Computed values

rutile SnO2, complex formed by a Zn-for-Sn substitution and a Zn-for-Sn substitution, charge -3, spin 1/2, about Cs symmetry, nucleus: Zn with 6 O at 2.01 to 2.15 Å, part of the defect, 2.15 Å from the atom with the most spin by r²SCAN on HSE06 geometries (remark: the isotropic part lacks core polarization) → isotropic ⁶⁷Zn hyperfine coupling a -9.31 MHz, axial ⁶⁷Zn hyperfine coupling b (A∥ = a + 2b) -0.58 MHz
wurtzite ZnO, Ir-for-Zn substitution, charge +1, spin 1, about Cs symmetry, nucleus: Zn with 4 O at 1.96 to 1.97 Å, 3.43 Å from the atom with the most spin, mean of 2 alike by PBEsol on HSE06 geometries (remark: the isotropic part lacks core polarization) → isotropic ⁶⁷Zn hyperfine coupling a 6.73 MHz, axial ⁶⁷Zn hyperfine coupling b (A∥ = a + 2b) 0.57 MHz
alpha-GaN, complex formed by a Zn-for-Ga substitution and a Be-for-Ga substitution, charge -1, spin 1/2, about C1 symmetry, nucleus: Zn with 4 N at 1.97 to 2.30 Å, part of the defect, 2.3 Å from the atom with the most spin by PBEsol on HSE06 geometries (remark: the isotropic part lacks core polarization) → isotropic ⁶⁷Zn hyperfine coupling a -21.2 MHz, axial ⁶⁷Zn hyperfine coupling b (A∥ = a + 2b) 5.93 MHz
wurtzite AlN (P63mc), Mg on Al's site next to Zn on Al's site, charge -1, spin 1/2, about Cs symmetry, nucleus: Zn with 4 N at 1.97 to 2.11 Å, part of the defect, 2.11 Å from the atom with the most spin by HSE06 hybrid DFT (remark: the isotropic part lacks core polarization) → isotropic ⁶⁷Zn hyperfine coupling a -46.6 MHz, axial ⁶⁷Zn hyperfine coupling b (A∥ = a + 2b) 8.80 MHz
Si-I, complex formed by a substitutional Zn dopant and a substitutional Pt dopant, charge -1, spin 1/2, about Cs symmetry, nucleus: Zn with 3 Si at 2.35 to 2.37 Å and 1 Pt at 2.54 Å, part of the defect, 2.54 Å from the atom with the most spin by DD-PBE0 on HSE06 geometries (remark: sensitive to the k-mesh; rough, as it's sensitive to the k-mesh; the isotropic part lacks core polarization) → isotropic ⁶⁷Zn hyperfine coupling a -8.50 MHz, axial ⁶⁷Zn hyperfine coupling b (A∥ = a + 2b) 2.17 MHz